## ZrBaO3 [I4/mcm], under +6.75% shear between [110] and [001]
DFT-HSE06 results
average nearest-neighbor distance: 2.253 Å
shortest Zr nearest-neighbour distance: 2.099 Å
maximum first-shell bond length around zirconium: 2.101 Å

## Ga4Se4TeS [C2/m], on the lattice of Sb4Se4TeS
r²SCAN+rVV10 results
average nearest-neighbor distance: 2.500 Å
mean bond length between the Ga site and its 6 nearest neighbours: 2.812 Å

## Na2SrSiTe4 [I222], at the lattice parameters of SrAg2SiTe4
DFT-r2SCAN results
average nearest-neighbor distance: 2.714 Å
mean bond length between the Na site and its 5 nearest neighbours: 3.114 Å

## beta-Zr [Im-3m]
DFT-r2SCAN results
remark: doubtful
average nearest-neighbor distance: 3.102 Å

## MnP-type MoAs, +2% equibiaxial strain in (001), other strain components zero
DFT-r2SCAN results
average nearest-neighbor distance: 2.556 Å
shortest Mo nearest-neighbour distance: 2.556 Å
maximum first-shell bond length around molybdenum: 2.726 Å

## TiBrI2 [Ama2], +3% uniaxial strain along [010], other dimensions held
r²SCAN+D3(BJ) results
average nearest-neighbor distance: 2.690 Å
shortest I nearest-neighbour distance: 2.784 Å
maximum first-shell bond length around iodine: 2.797 Å

## SnSe, 2D sheet, in-plane εxx = εyy = +1.5%
DFT-PBEsol results
average nearest-neighbor distance: 2.683 Å
distance between the outermost atomic planes: 2.695 Å
shortest Se nearest-neighbour distance: 2.683 Å
maximum first-shell bond length around selenium: 3.169 Å

## Ga2Ni3Sc [P63/mmc], -3% axial strain along [0001] at fixed cross-section
DFT-r2SCAN results
average nearest-neighbor distance: 2.456 Å
shortest Sc nearest-neighbour distance: 2.686 Å
maximum first-shell bond length around scandium: 2.932 Å

## BaCrMoO6 [Cm], on the lattice of CaCrMoO6
DFT-PBEsol results
average nearest-neighbor distance: 1.831 Å
mean bond length between the Ba site and its 6 nearest neighbours: 2.572 Å

## Ti4CrS4 [I4/m], on the lattice of V4CrS4
DFT-r2SCAN results
average nearest-neighbor distance: 2.382 Å
mean bond length between the Ti site and its 7 nearest neighbours: 2.444 Å

## Sn2Zr5C3 [R-3m], at the lattice parameters of Zr5Zn2C3
DFT-r2SCAN results
average nearest-neighbor distance: 2.431 Å
mean bond length between the Sn site and its 12 nearest neighbours: 3.186 Å

## Pt3Co3Ni4 [P3m1], on the lattice of Fe3Co3Ni4
DFT-PBEsol results
average nearest-neighbor distance: 2.374 Å
mean bond length between the Pt site and its 12 nearest neighbours: 2.552 Å

## BaMgIn3 [I-4m2], +1.5% uniaxial strain along [100], other dimensions held
DFT-r2SCAN results
average nearest-neighbor distance: 3.088 Å
shortest In nearest-neighbour distance: 2.884 Å
maximum first-shell bond length around indium: 2.990 Å

## AgMnSc2C [P4/mmm], under +0.75% shear between [001] and [110]
DFT-r2SCAN results
average nearest-neighbor distance: 2.296 Å
shortest Mn nearest-neighbour distance: 1.950 Å
maximum first-shell bond length around manganese: 1.950 Å

## Ta2Ag2Se5S [Cm], +2% axial strain along [010] at fixed cross-section
DFT-r2SCAN results
average nearest-neighbor distance: 2.597 Å
shortest S nearest-neighbour distance: 2.557 Å
maximum first-shell bond length around sulfur: 2.697 Å

## HgAg2SiS4 [Pmn21], -4.5% equibiaxial strain in (001), other strain components zero
DFT-HSE06 results
average nearest-neighbor distance: 2.231 Å
shortest Si nearest-neighbour distance: 2.094 Å
maximum first-shell bond length around silicon: 2.103 Å